Simulation summary

At the r²SCAN+rVV10 level, HfWSe4 (space group P-3m1) shows an elastic stiffness constant C44 of 16.27 GPa and a ν_VRH of 0.201.
At the EAM (force field) level, MgCo2Pd9 (space group I4/mmm, No. 139) shows an elastic stiffness constant C44 of 75.59 GPa, a ν_VRH of 0.383, a longitudinal sound velocity vl (polycrystalline) of 4.821 km s⁻¹, a speed of sound (shear waves, polycrystal) of 2.103 km s⁻¹ and an elastic Debye temperature θD of 289.2 K.
According to MACE-MPA-0 (machine-learned potential), Ni5Al4Ge (space group P4/mmm, No. 123) has an elastic stiffness constant C44 of 80.70 GPa, a ν_VRH of 0.356, a longitudinal sound velocity vl (polycrystalline) of 5.949 km s⁻¹, a speed of sound (shear waves, polycrystal) of 2.816 km s⁻¹ and an elastic Debye temperature θD of 410.7 K.
According to PET-OMAD-S (machine-learned potential), Mo2Ru3 (space group P3m1, No. 156) has an elastic stiffness constant C44 of 12.43 GPa and a ν_VRH of 0.442.
At the PET-OMat-S (machine-learned potential) level, In5NAs4 (space group I4/mmm, No. 139) shows an elastic stiffness constant C44 of 16.63 GPa, a ν_VRH of 0.321, a longitudinal sound velocity vl (polycrystalline) of 3.561 km s⁻¹, a speed of sound (shear waves, polycrystal) of 1.829 km s⁻¹ and an elastic Debye temperature θD of 217.5 K.
According to SevenNet-l3i5 (machine-learned potential), BaPbCoGe2 (space group I4mm, No. 107) has an elastic stiffness constant C44 of 19.02 GPa, a ν_VRH of 0.343, a longitudinal sound velocity vl (polycrystalline) of 3.378 km s⁻¹, a speed of sound (shear waves, polycrystal) of 1.650 km s⁻¹ and an elastic Debye temperature θD of 192.9 K.
According to PET-OMAD-S (machine-learned potential), YTiPt2 (space group P4/mmm, No. 123) has an elastic stiffness constant C44 of 33.92 GPa, a ν_VRH of 0.376, a longitudinal sound velocity vl (polycrystalline) of 4.013 km s⁻¹, a speed of sound (shear waves, polycrystal) of 1.789 km s⁻¹ and an elastic Debye temperature θD of 229.4 K.
According to MACE-MPA-0 (machine-learned potential), Ti2AuAl (space group I4/mmm, No. 139) has an elastic stiffness constant C44 of 96.94 GPa and a ν_VRH of 0.333.
At the PET-OMat-S (machine-learned potential) level, SrMgAg2In2 (space group P-3m1, No. 164) shows an elastic stiffness constant C44 of 13.06 GPa, a ν_VRH of 0.324, a longitudinal sound velocity vl (polycrystalline) of 3.231 km s⁻¹, a speed of sound (shear waves, polycrystal) of 1.649 km s⁻¹ and an elastic Debye temperature θD of 186.9 K.
At the PET-OMAD-S (machine-learned potential) level, VMo5N3 (space group P3m1, No. 156) shows an elastic stiffness constant C44 of 128.1 GPa, a ν_VRH of 0.315, a longitudinal sound velocity vl (polycrystalline) of 7.176 km s⁻¹, a speed of sound (shear waves, polycrystal) of 3.731 km s⁻¹ and an elastic Debye temperature θD of 552.2 K.
According to PET-OMAD-S (machine-learned potential), ordered In0.75Al0.25As0.5Sb0.5 (space group P3m1, No. 156) has an elastic stiffness constant C44 of 19.90 GPa, a ν_VRH of 0.306, a Vickers hardness HV from an empirical formula of 3.257 GPa, a longitudinal sound velocity vl (polycrystalline) of 3.809 km s⁻¹, a speed of sound (shear waves, polycrystal) of 2.014 km s⁻¹ and an elastic Debye temperature θD of 216.1 K.
According to SevenNet-l3i5 (machine-learned potential), La4CuAg2Ga (space group R-3m, No. 166) has an elastic stiffness constant C44 of 12.70 GPa, a ν_VRH of 0.370, a longitudinal sound velocity vl (polycrystalline) of 3.058 km s⁻¹, a speed of sound (shear waves, polycrystal) of 1.388 km s⁻¹ and an elastic Debye temperature θD of 155.4 K.